amorphous MgAl2O4, reaction Mg-O + H2O → Mg-OH + H-O of one molecule with one Mg-O bond, at one 1.97 Å bond picked for a low transition state, with the attacked Mg bonded to 5 O, and the leaving O to 1 Al and 2 Mg at angles of 94° and 137° to the bond, in the product by r²SCAN+rVV10 (remark: a learned potential made the glass; other bonds change too; the molecule falls apart with no barrier; the attacked bond doesn't fully break) -> atoms-in-molecules (AIM) charge on the Mg undergoing attack 1.70 e, q_Bader(leaving O) -1.52 e, net Bader charge on the reacting molecule's O -1.44 e, Bader effective charge of the H atom that undergoes transfer 0.64 e